Computed values

r2SCAN+SOC predicts that ordered AgIn2.5Al0.5 in No. 139 has an E_form of 0.1 eV/atom. DFT-r2SCAN gives Zn2C in P63/mmc a mean atomic volume of 14 A^3/atom.